Calculated properties

Crystal; Space group; System; Method; 1D u_rms(Ni) at 298 K (r2SCAN) [Å]
NiYH4; Cmcm, No. 63; element: Ni; r2SCAN, harmonic; 0.088